vdW-DF3-opt2 gives the (100) facet of calcium zinc oxide (Ca2ZnO3) in #71 (9.7 Å film) an ionization potential of 4.22 eV.
MACE-MPA-0 (machine-learned potential) gives Mg2Zn4GeO8 in I4/mmm a formation energy of -1.91 eV per atom.
TM predicts that Ni substituting for Cu in CuBS2 in I-42d (1 in 8) (remark: doubtful: it includes the strain energy of another functional's geometry) has a substitution energy of 0.28 eV.
PET-MAD-S 1.6+D3(BJ) (machine-learned potential) gives K2SBr6 in #225 a bulk modulus of 18 GPa.
vdW-DF-cx gives K substituting for Ba in Ba3SrAs in R-3m (1 in 21) a density of states within about 0.4 eV of the Fermi level of 0.977 states/eV per atom.
RS-DDH predicts that Te_Se (site 1 of 2) in ordered PbS0.25Se0.75 in #65 (1 in 12) has a calculated widest gap near the Fermi level of 0.548 eV and a calculated gap between filled and empty levels of 0.548 eV.
LDA predicts that a 2D sheet of AlB3N2P2 in #8 (2 layers) (remark: doubtful) has an electron affinity of 4.07 eV.
PBEsol gives a neutral Ge vacancy (site 4 of 6) in Ge6SSe4Te in P1 (24-atom cell) a mean outward shift of the defect site's first shell of neighbours of -0.034 Å and a largest shift of a host atom of 0.532 Å.